Simulation summary

With PET-OMAD-S (machine-learned potential), we obtain for Sc4GaN5 (No. 139) (remark: without LO-TO splitting) a maximum zone-center phonon frequency (no LO-TO splitting) of 702 cm^-1.
With PET-OMat-S (machine-learned potential), we obtain for Cd5ZnS5Se (P31m) (remark: without LO-TO splitting) a maximum zone-center phonon frequency (no LO-TO splitting) of 283 cm^-1.
Calculations on MgSn3O4 (No. 99) with PBE+D3(BJ) (remark: without LO-TO splitting) yield a maximum zone-center phonon frequency (no LO-TO splitting) of 628 cm^-1.
Calculations on C15 ScAl2 (No. 227) (biaxially strained by +1.5% in the (001) plane) with PET-OMat-S (machine-learned potential) (remark: without LO-TO splitting) yield a maximum zone-center phonon frequency (no LO-TO splitting) of 444 cm^-1.
Calculations on ZnTiO3 (No. 33) with GGA-PBE (remark: without LO-TO splitting) yield a maximum zone-center phonon frequency (no LO-TO splitting) of 750 cm^-1.
With PET-OMat-S+D3(BJ) (machine-learned potential), we obtain for Ge3Si3N8 (No. 146) (remark: without LO-TO splitting) a maximum zone-center phonon frequency (no LO-TO splitting) of 902 cm^-1.
With GGA-PBE, we obtain for Sc2YN3 (No. 164) (remark: without LO-TO splitting) a maximum zone-center phonon frequency (no LO-TO splitting) of 602 cm^-1.
With r²SCAN, we obtain for YInN2 (No. 129) (remark: without LO-TO splitting) a maximum zone-center phonon frequency (no LO-TO splitting) of 618 cm^-1.
With EAM (force field), we obtain for TiTaCo6 (No. 123) (remark: without LO-TO splitting) a maximum zone-center phonon frequency (no LO-TO splitting) of 325 cm^-1.
Calculations on CdSiO3 (No. 155) with GGA-PBEsol (remark: without LO-TO splitting) yield a maximum zone-center phonon frequency (no LO-TO splitting) of 823 cm^-1.
With LDA, we obtain for HfAg3 (No. 221) (remark: without LO-TO splitting) a maximum zone-center phonon frequency (no LO-TO splitting) of 143 cm^-1.
Calculations on Tl3AsO3 (No. 160) with SevenNet-l3i5 (machine-learned potential) (remark: without LO-TO splitting) yield a maximum zone-center phonon frequency (no LO-TO splitting) of 653 cm^-1.